DFT-LDA predicts that SbGaSe2Te (space group No. 12) (biaxial ε∥ = +1%, (100) plane) has a density of states within about 0.2 eV of the Fermi energy of 0.296 states/eV per atom.